Simulation summary

Task: estimate the r²SCAN result for NiCr (Pmma) (remark: without LO-TO splitting).
Answer: highest Γ-point phonon frequency 301 cm^-1

Q: What does r²SCAN give for Cd5OS4 (No. 119) (remark: without LO-TO splitting)?
A: The highest Γ-point phonon frequency is 369 cm^-1.

Task: estimate the rVV10 result for 1T-tin(IV) selenide (No. 164) (under uniaxial strain of +1.5% in the [1-100] direction) (remark: without LO-TO splitting).
Answer: highest Γ-point phonon frequency 217 cm^-1

Q: What does PET-OMat-S (machine-learned potential) give for KTlI2 (R3m) (+4.5% uniaxial strain along [11-20], other dimensions held) (remark: without LO-TO splitting)?
A: The highest Γ-point phonon frequency is 92 cm^-1.

Task: estimate the r²SCAN result for In2CuGa3O6 (No. 12) ((001)-plane biaxial strain: -3%) (remark: without LO-TO splitting).
Answer: highest Γ-point phonon frequency 672 cm^-1

Q: What does MACE-MPA-0 (machine-learned potential) give for Mg4Bi2O (I4/mmm) (remark: without LO-TO splitting)?
A: The highest Γ-point phonon frequency is 385 cm^-1.

Task: estimate the PET-OMat-S (machine-learned potential) result for Cs2LaBiS4 (No. 10) (remark: without LO-TO splitting).
Answer: highest Γ-point phonon frequency 246 cm^-1

Task: estimate the PBEsol result for Ti6Al3C2N (No. 8) (under biaxial strain of +2.4% in the (010) plane, other dimensions fixed) (remark: without LO-TO splitting).
Answer: highest Γ-point phonon frequency 681 cm^-1

Q: What does PBEsol give for Li3CeBi2 (No. 164) ((10-10)-plane biaxial strain: +1.5%) (remark: without LO-TO splitting)?
A: The highest Γ-point phonon frequency is 364 cm^-1.

Q: What does MACE-MPA-0 (machine-learned potential) give for MgSc2ZrN4 (I-42m) (remark: without LO-TO splitting)?
A: The highest Γ-point phonon frequency is 632 cm^-1.

Task: estimate the LDA result for HfCo2Cu (No. 123) (same cell size and shape as HfRh2Cu) (remark: without LO-TO splitting).
Answer: highest Γ-point phonon frequency 201 cm^-1

Task: estimate the PBEsol result for In4AlN5 (Imm2) (remark: without LO-TO splitting).
Answer: highest Γ-point phonon frequency 664 cm^-1